{"compound": "Au on Si's site near the interface of SiO2 on Si0.75Ge0.25(001) strained to Si", "system": "depth in Si0.75Ge0.25 = 3.6 Å, relative to interface 1", "method": "r²SCAN", "remark": "one site in one model", "defect transition level (0/-1) above EV of Si0.75Ge0.25 [eV]": 0.03}
{"compound": "Si dangling bond (backed by two Si and one Ge) with B in place of the Si near the interface of HfO2/SiO2 on Si0.75Ge0.25(001) strained to Si", "system": "0.5 Å into the Si0.75Ge0.25 from interface 1, its upper (001) face against SiO2", "method": "r²SCAN", "remark": "one site in one model; the same calculation in HSE06 missed its lab check", "defect transition level (0/-1) above EV of Si0.75Ge0.25 [eV]": 0.42}
{"compound": "S on Si's site with added H near the interface of pseudomorphic Si0.75Ge0.25 on Si(001)", "system": "3.3 Å into the Si0.75Ge0.25 from interface 1", "method": "HSE06", "remark": "one site in one model; this method missed its lab check", "defect transition level (+1/0) above EV of Si0.75Ge0.25 [eV]": 0.85}